First-principles data

[PBEsol ΔSCF on r2SCAN+rVV10 geometries] bare Mo(110), surface Mo atom (bonded to 10 Mo, and to Mg of the adsorbate; 0.1 Å below the adsorbate-free surface's top heavy atom; one of 2 alike) beside intact adsorbed MgCp2, coverage 0.89 per nm² (remark: its lab check passed, but had no case like this; partly dissociated, with a bond stretched by over 18%): Mo 3d5/2 XPS peak position on a Fermi-referenced binding-energy scale calibrated with one measured line = 227.46 eV, ΔBE(Mo 3d5/2) vs. the substrate peak = -0.43 eV